{"formula": "orthorhombic NiAl₃", "sg": "Pnma, no. 62", "case": "rearranged defect that replaces one Al with N", "xc": "RPBE + defect scattering theory", "remark": "not checked against measurements", "orientationally averaged specific residual resistivity (dilute limit) [μΩ cm per at.%]": 51.0}
{"formula": "tetragonal vanadium trialuminide", "sg": "I4/mmm, no. 139", "case": "O interstitial defect neighboring a vacancy on the Al sublattice, empty 2b Al site, TiAl3-type (D0_22) structure", "xc": "RPBE + defect scattering theory", "remark": "not checked against measurements; only the initial slope, as a whole at.% may add far less; it's magnetic in only some functionals", "orientationally averaged specific residual resistivity (dilute limit) [μΩ cm per at.%]": 420}
{"formula": "cubic cobalt monosilicide", "sg": "P2₁3, no. 198", "case": "added Si atom, occupying a Co site after displacing its Co atom", "xc": "LAK + defect scattering theory", "remark": "not checked against measurements; only the initial slope, as a whole at.% may add far less; may not be converged with the cell's size; less reliable, as a host atom has left its site", "dilute-limit defect resistivity per at.% [μΩ cm per at.%]": 2270}
{"formula": "orthorhombic AlZr", "sg": "Cmcm, no. 63", "case": "C interstitial defect neighboring a vacancy on the Zr sublattice, in a hole beside the vacant site", "xc": "LAK + defect scattering theory", "remark": "not checked against measurements", "orientationally averaged specific residual resistivity (dilute limit) [μΩ cm per at.%]": 52.2}
{"formula": "orthorhombic TiAl₂", "sg": "Cmmm, no. 65", "case": "Cl at a vacancy of Ti near Ti on Al's site, replacing one 4j Al atom, with the a axis shorter than b", "xc": "r2SCAN + defect scattering theory", "remark": "not checked against measurements", "orientationally averaged specific residual resistivity (dilute limit) [μΩ cm per at.%]": 90.0, "a-axis residual resistivity per atomic percent in the dilute limit [μΩ cm per at.%]": 59.0, "residual resistivity increase per at.% of defects along [010], dilute limit [μΩ cm per at.%]": 85.2, "residual resistivity increase per at.% of defects along [001], dilute limit [μΩ cm per at.%]": 126}
{"formula": "orthorhombic ReAl₆", "sg": "Cmcm, no. 63", "case": "C interstitial defect neighboring a vacancy on the Al sublattice, Al vacancy at the 8g site", "xc": "r2SCAN + defect scattering theory", "remark": "not checked against measurements; only the initial slope, as a whole at.% may add far less", "orientationally averaged specific residual resistivity (dilute limit) [μΩ cm per at.%]": 84.4, "a-axis residual resistivity per atomic percent in the dilute limit [μΩ cm per at.%]": 129, "residual resistivity increase per at.% of defects along [010], dilute limit [μΩ cm per at.%]": 62.7, "residual resistivity increase per at.% of defects along [001], dilute limit [μΩ cm per at.%]": 61.7}
{"formula": "RuSi", "sg": "Pm-3m", "case": "interstitial C next to a vacancy of Ru", "xc": "PBEsol + defect scattering theory", "remark": "not checked against measurements", "dilute-limit defect resistivity per at.% [μΩ cm per at.%]": 25.3}
{"formula": "Al4Ca", "sg": "I4/mmm", "case": "interstitial O next to a vacancy of Ca", "xc": "RPBE + defect scattering theory", "remark": "not checked against measurements", "orientationally averaged specific residual resistivity (dilute limit) [μΩ cm per at.%]": 35.9}
{"formula": "hexagonal niobium disilicide", "sg": "P6₂22, no. 180", "case": "off-center N on the Si site", "xc": "r2SCAN + defect scattering theory", "remark": "not checked against measurements", "orientationally averaged specific residual resistivity (dilute limit) [μΩ cm per at.%]": 73.6, "a-axis residual resistivity per atomic percent in the dilute limit [μΩ cm per at.%]": 76.8, "residual resistivity increase per at.% of defects along [001], dilute limit [μΩ cm per at.%]": 67.3}
{"formula": "monoclinic AlCu", "sg": "C2/m, no. 12", "case": "N at a vacancy of Cu near Cu on Al's site, on one Al 2d site, cell angle β = 125°", "xc": "LAK + defect scattering theory", "remark": "not checked against measurements; probably only metastable against splitting into two defects", "orientationally averaged specific residual resistivity (dilute limit) [μΩ cm per at.%]": 25.9}
{"formula": "tetragonal titanium trialuminide", "sg": "I4/mmm, no. 139", "case": "O interstitial defect neighboring a vacancy on the Ti sublattice, TiAl3 prototype, Pearson symbol tI8", "xc": "RPBE + defect scattering theory", "remark": "not checked against measurements", "orientationally averaged specific residual resistivity (dilute limit) [μΩ cm per at.%]": 40.3}
{"formula": "cubic elemental tantalum", "sg": "Im-3m, no. 229", "case": "O interstitial defect neighboring the vacancy", "xc": "LAK + defect scattering theory", "dilute-limit defect resistivity per at.% [μΩ cm per at.%]": 9.34}
{"formula": "monoclinic AlAu", "sg": "P2₁/m, no. 11", "case": "rearranged defect that replaces one Au with C, beta = 92°", "xc": "LAK + defect scattering theory", "remark": "not checked against measurements; less reliable, as a host atom has left its site; another form may be the real one", "orientationally averaged specific residual resistivity (dilute limit) [μΩ cm per at.%]": 26.3}
{"formula": "cubic trinickel silicide", "sg": "Pm-3m, no. 221", "case": "C interstitial defect neighboring a vacancy on the Ni sublattice", "xc": "r2SCAN + defect scattering theory", "remark": "not checked against measurements; may not be converged with the cell's size", "dilute-limit defect resistivity per at.% [μΩ cm per at.%]": 53.3}
{"formula": "Zr4Al3", "sg": "P6/mmm", "case": "interstitial C next to a vacancy of Al, in a hole beside the vacant site", "xc": "LAK + defect scattering theory", "remark": "not checked against measurements", "orientationally averaged specific residual resistivity (dilute limit) [μΩ cm per at.%]": 65.5}
{"formula": "Cu2Al3", "sg": "P-3m1", "case": "interstitial N next to a vacancy of Al, vacancy on the 1a Al site", "xc": "PBEsol + defect scattering theory", "remark": "not checked against measurements; only metastable, as the same atoms are lower as a pair", "orientationally averaged specific residual resistivity (dilute limit) [μΩ cm per at.%]": 31.7}